Calculated properties

r²SCAN, from the Fermi surface run on Ba4Bi3O12Pb (C2/m, #12) finished: mean plasma frequency = 2.36 eV
r²SCAN+rVV10 run on AuGeTe (Pmn21, #31) finished: volume = 25.6 Å³ per atom
r2SCAN meta-GGA run on Y2Ni2In (Cmmm) finished: phonon-limited resistivity at 300 K along the best direction in r2SCAN, with any correction for spin-orbit coupling = 11.79 μΩ cm
G0W0 from r²SCAN run on Pd3Bi2S2 (I213) finished: lifetime of electrons at 2 eV by G0W0 = 6.5 fs, inelastic mean free path of electrons at 2 eV by G0W0 = 1.9 nm, inelastic mean free path of electrons at 5 eV by G0W0 = 1.8 nm, lifetime of holes at 2 eV by G0W0 = 10.4 fs, inelastic mean free path of holes at 2 eV by G0W0 = 1.26 nm